DFT results

DFT (PBEsol) run on TiV3N4 [Pm-3m] (remark: doubtful: the cell and its end members may not have kept one structure) finished: mixing energy relative to TiN and VN in the Fm-3m structure = 3.723 meV per atom
r²SCAN+SOC run on Sc2PBi [P63/mmc], (11-20) surface, 9.4 Å film finished: WF = 4.0 eV
hybrid DFT (HSE06) run on SrAuSbTe3 [P21/m], (010) surface, 11.0 Å film finished: theoretical minimum direct band gap = 1.299 eV
r²SCAN+SOC run on Sr4Ga3Ge [Pmm2] finished: DOS within ~0.4 eV of E_F = 0.603 states/eV per atom
DFT (LDA) run on Pb3Sn2HgTe6 [P-1], antimony dopant on a tellurium site (next to 3 Pb and 3 Sn), 1 in 18 finished: DOS within ~0.4 eV of E_F = 0.309 states/eV per atom
AM05 run on PbSb2O6-type CaSb2O6 [P-31m] finished: harmonic average of the effective mass of holes over crystal directions = 3.350 mₑ
DFT (LDA) run on anorpiment (As2S3), bromine dopant on a sulfur site (site 5 of 6), 1 in 24 (remark: doubtful: it includes the strain energy of another functional's geometry) finished: energy of substitution = 0.3 eV
BEEF-vdW run on FeF2 [Pbcn] (remark: not the ground state; doubtful: it includes the strain energy of another functional's geometry) finished: enthalpy of formation = -2.0 eV/atom [measured: FeF2 (tetragonal, P42/mnm): formation enthalpy = -707.1 kJ/mol (298 K)]